Simulation summary

r2SCAN predicts that Nb2MoRu in Fm-3m (remark: doubtful) has an avg. Fermi velocity vF of 4.057 10⁵ m/s.
optB86b-vdW gives CSe₂ in R-3c, No. 167 a calculated electronic band gap of 2.1 eV.
HSE06 gives pyrochlore Ca₂Ta₂O₇ (+1% uniaxial strain parallel to [110]) a calculated electronic band gap of 3.8 eV.
SevenNet-l3i5+D3(BJ) (machine-learned potential) predicts that C₈H₂₀AsLiO₄ in C2/c, No. 15 (pressure: 6 GPa) has a lowest zone-centre optic mode frequency (negative when imaginary) of 33.44 cm⁻¹.
r2SCAN gives rock-salt NpS a volume of 22 Å³/atom.
r2SCAN gives intermetallic IrGa₄Al in I4/mcm, No. 140 a unit cell dimension a of 6.436 Å, a c-axis lattice parameter of 9.609 Å, a ρ of 8.311 g cm⁻³, a mean distance to the closest neighbouring atom of 2.577 Å, a minimum first-shell coordination distance d_min of Ir of 2.402 Å and a largest Ir–ligand distance in the first coordination shell of 2.664 Å.
PBEsol gives intermetallic Cr₃Al₄ in I4/mmm, No. 139 (biaxially strained by -1.6% in the (001) plane) a perpendicular strain ε⊥ along the (001) normal of 1.933 %.
PBEsol gives Sc6SiC in P2/m a heat of formation of -0.2 eV/atom.
SevenNet-l3i5 (machine-learned potential) gives the niobium molybdenum chromium nitride NbMoCr₂N₂ in P4mm, No. 99 (biaxially strained by -1.5% in the (001) plane) a volume of 11 Å³/atom.
HSEsol gives intermetallic Ir₃Co₄Ru in Cm, No. 8 a density of states within about 0.2 eV of the Fermi energy of 0.514 states/eV per atom, a DOS spin polarization near EF of 9.30 % and a largest on-site spin moment of 2.215 μ_B.
When Zr2Si (tetragonal, I4/mcm) is measured, the band gap is 0 eV (metallic, no gap). LAK gives the zirconium silicide Zr₂Si in P-62m, No. 189 a calculated electronic band gap of 0.0 eV.
HSE06+D3(BJ) predicts that HfSeTe in Immm, No. 71 (pressure: 4.5 GPa) (remark: doubtful) has a calculated electronic band gap of 0.5 eV.
HSE06+D3 gives C16H4Br4N4 in P-1 (+2.4% biaxial strain in the (100) plane) a conduction-band effective mass of 3.46 m_0.
r2SCAN+D3(BJ) predicts that C14H12Cl6Si2 in P-1 (+0.5% biaxial strain in the (001) plane) has a total energy per atom referenced to zero strain of -0.013 meV per atom and a direction-averaged in-plane stress σip (positive for tension) of 0.083 GPa.
PBEsol predicts that Tl₅AuO₂Se in P4/mmm, No. 123 (remark: doubtful: two programs disagree under PBEsol) has a heat of formation of -0.2 eV/atom.
BEEF-vdW gives Bi₂CN₂O₂ in P-3m1, No. 164 (biaxially strained by -1.2% in the (10-10) plane) a volume of 16 Å³/atom.